DFT results

[M11] Ag3 P1 Se4 [Pmn2₁]: theoretical largest Eg near the Fermi energy = 5.906 eV, theoretical electronic gap between occupied and empty levels = 5.906 eV